Simulation summary

1. InGaZnO4 (amorphous), Ga atom (bonded to 4 O; 2.92 Å from the defect) at an O vacancy holding one H (charge +1; as H on metal; the missing O was bonded to 1 In, 1 Ga and 1 Zn; nearest metals Zn at 1.9 Å, Ga at 2.0 Å, In at 2.2 Å, Ga at 2.6 Å and Ga at 2.9 Å): HSE06 on r²SCAN geometries (remark: such values missed their lab check; a learned potential made the glass) ⁷¹Ga NMR quadrupolar coupling parameter C_Q -11.1 MHz
2. In-Ga-Zn oxide (amorphous, 1:3:2 metal atomic ratio), Ga atom (bonded to 5 O; 3.95 Å from the defect) at interstitial H (charge -1; as H on metal; nearest metals In at 1.8 Å, Ga at 2.7 Å, Ga at 2.7 Å, Zn at 2.8 Å and Zn at 2.9 Å): LAK on r²SCAN geometries (remark: such values missed their lab check; a learned potential made the glass; usually not the lowest form at this charge) ⁷¹Ga NMR quadrupolar coupling parameter C_Q 23.1 MHz
3. Ga2O3 (amorphous), Ga atom (bonded to 4 O; 2.25 Å from the defect) at interstitial H (charge -1; as H on metal; nearest metals Ga at 1.5 Å, Ga at 2.3 Å, Ga at 3.0 Å, Ga at 3.4 Å and Ga at 3.5 Å): LAK on r²SCAN geometries (remark: such values missed their lab check; a learned potential made the glass; usually not the lowest form at this charge; includes a lasting rearrangement of the glass) ⁷¹Ga NMR quadrupolar coupling parameter C_Q 17.2 MHz
4. amorphous Ga-Zn oxide (Ga:Zn = 5:1), Ga atom (bonded to 5 O; 2.50 Å from the defect) at interstitial H (charge -1; as a hydroxyl; nearest metals Ga at 2.5 Å, Ga at 2.6 Å, Ga at 2.6 Å, Ga at 2.7 Å and Ga at 2.8 Å): LAK on r²SCAN geometries (remark: such values missed their lab check; a learned potential made the glass; metals trap two of the electrons, and in HSE06 such forms are almost never as stable as charge +1) ⁷¹Ga NMR quadrupolar coupling parameter C_Q 12.8 MHz